First-principles data

At the GFN1-xTB (tight binding) level, W<sub>2</sub>TiMoSe<sub>8</sub> (space group Pmm2) (remark: doubtful: it relaxed to a cell whose proportions differ from the given one's by over 8%) shows a density of states within about 0.4 eV of the Fermi energy of 0.431 states/eV per atom. According to PET-OMAD-S (machine-learned potential), InB2P2As (space group P3m1) has a C44 of 51.50 GPa, a Poisson's ratio (Hill) of 0.278, a Vickers hardness (empirical model) of 7.829 GPa, a longitudinal wave velocity of the polycrystalline aggregate of 5.999 km/s, a transverse elastic wave velocity in the polycrystal of 3.328 km/s and a θ<sub>D</sub>^el of 436.5 K.